First-principles data

When AgNb3O8 (space group Cm) is calculated with PBEsol, the static dielectric constant is 34.4.

When cubic ordered KI0.25Cl0.75 (space group Pm-3m) is calculated with PBEsol, the static dielectric constant is 7.2.

We ran PBEsol on rhombohedral Cs2K2CdAs2 (space group R-3m) (remark: doubtful) and found that its static dielectric constant is 8.8.

When Mg5Zn2O7 (space group Immm) is calculated with PBEsol, the static dielectric constant is 13.8.

When orthorhombic ordered FrLiZn0.5Hg0.5Se2 (space group C222) is calculated with PBEsol (remark: doubtful), the static dielectric constant is 12.2.

We ran PBEsol on tetragonal InPO4 (indium(III) phosphate) (space group I-4) and found that its static dielectric constant is 5.2.

We ran SOGGA on tetragonal Sr2SbBr (space group I41/amd) (remark: doubtful) and found that its static dielectric constant is 14.8.

When orthorhombic KAgCO3 (potassium silver carbonate) (space group Pcca) is calculated with PBEsol, the static dielectric constant is 6.6.